Computed values

| crystal | space group | expt. | theory | result |
|---|---|---|---|---|
| Ba6SnO2 | C2/m | - | r²SCAN+rVV10 | density 4.39 g/cm³; energy above competing phases 110 meV/atom; cohesive energy 3.95 eV/atom; states at Fermi level 0.38 per eV per atom |
| OsSbTe | P21/c | density = 10.96 g/cm³ (arsenopyrite type, 298 K, X-ray density) | r2SCAN | density 10.82 g/cm³; energy above competing phases -2 meV/atom; cohesive energy 4.44 eV/atom |
| ordered CuBSe1.5S0.5 | C2 | - | r2SCAN | density 5.37 g/cm³; energy above competing phases 43 meV/atom; cohesive energy 4.08 eV/atom |
| TiVGaN | P63mc | - | PBEsol | density 6.33 g/cm³; energy above competing phases 8 meV/atom; states at Fermi level 0.57 per eV per atom |
| W4Mo3 | I4/mmm | - | r2SCAN | density 15.39 g/cm³; energy above competing phases 6 meV/atom; cohesive energy 6.97 eV/atom; states at Fermi level 0.48 per eV per atom |
| NaGaTe2 | I4/mcm | - | r²SCAN+rVV10 | density 5.10 g/cm³; energy above competing phases -3 meV/atom; cohesive energy 3.00 eV/atom |
| Pd5Au2 | C2/c | - | r2SCAN | density 13.95 g/cm³; energy above competing phases 39 meV/atom; cohesive energy 3.91 eV/atom; states at Fermi level 1.11 per eV per atom |
| KCuScTe3 | Cmcm | - | r2SCAN | density 4.90 g/cm³; energy above competing phases 22 meV/atom; cohesive energy 3.60 eV/atom; states at Fermi level 0.45 per eV per atom |
| Ba3AlP3 | Cmce | - | r2SCAN | density 4.11 g/cm³; energy above competing phases -38 meV/atom; cohesive energy 4.08 eV/atom |
| Sc2S | P4/nmm | - | r2SCAN | density 3.28 g/cm³; energy above competing phases 20 meV/atom; cohesive energy 5.05 eV/atom; states at Fermi level 0.41 per eV per atom |
| FeAsS | P21/c | density = 6.1 g/cm³ (arsenopyrite, 298 K) | r²SCAN+rVV10 | density 6.39 g/cm³; energy above competing phases -36 meV/atom; cohesive energy 4.09 eV/atom |
| ordered Mg0.25Cd0.5Zn0.25S | I-4 | - | r²SCAN+rVV10 | density 4.03 g/cm³; energy above competing phases 21 meV/atom; cohesive energy 3.35 eV/atom |
| nickel pyrovanadate (Ni2V2O7) | P21/c | - | r2SCAN | density 4.48 g/cm³; energy above competing phases -6 meV/atom; cohesive energy 5.59 eV/atom |
| ordered Mg0.2Hg0.4Cd0.4Te | I-4m2 | - | r²SCAN+rVV10 | density 6.22 g/cm³; energy above competing phases 4 meV/atom; cohesive energy 2.32 eV/atom |
| ordered ZnSnSb0.5P1.5 | C2 | - | r2SCAN | density 4.92 g/cm³; energy above competing phases 34 meV/atom; cohesive energy 2.97 eV/atom |
| Sr2ZnGeSi2 | Pmm2 | - | r²SCAN+rVV10 | density 4.38 g/cm³; energy above competing phases 18 meV/atom; cohesive energy 3.75 eV/atom; states at Fermi level 0.34 per eV per atom |
| YRuGa3 | Pm-3m | - | r2SCAN | density 7.62 g/cm³; energy above competing phases 11 meV/atom; cohesive energy 4.42 eV/atom; states at Fermi level 0.34 per eV per atom |
| LaRuAuGe2 | P4/nmm | - | r2SCAN | density 9.74 g/cm³; energy above competing phases 96 meV/atom; cohesive energy 4.89 eV/atom; states at Fermi level 0.63 per eV per atom |
| ordered Sr0.5Ca0.5O | P4/mmm | - | r2SCAN | density 4.26 g/cm³; energy above competing phases 55 meV/atom; cohesive energy 5.43 eV/atom |
| Ti2Pd3 | Cmcm | - | r2SCAN | density 8.93 g/cm³; energy above competing phases -1 meV/atom; cohesive energy 4.94 eV/atom; states at Fermi level 0.67 per eV per atom |
| CaMn2Ge2 | I4/mmm | - | r2SCAN | density 5.19 g/cm³; energy above competing phases -75 meV/atom; cohesive energy 3.78 eV/atom; states at Fermi level 0.25 per eV per atom |
| Gd5Ni2Sb | I4/mcm | - | r²SCAN+rVV10 | density 8.58 g/cm³; energy above competing phases 17 meV/atom; cohesive energy 4.78 eV/atom; states at Fermi level 0.96 per eV per atom |
| zinc-blende InSb | F-43m | density = 5.775 g/cm³ (cubic, 300 K), cohesive energy = 2.8 eV per atom (zincblende) | r²SCAN+rVV10 | density 5.67 g/cm³; energy above competing phases -183 meV/atom; cohesive energy 2.92 eV/atom |
| La5Fe2B6 | R-3m | - | r²SCAN+rVV10 | density 6.53 g/cm³; energy above competing phases 18 meV/atom; cohesive energy 5.64 eV/atom; states at Fermi level 0.41 per eV per atom |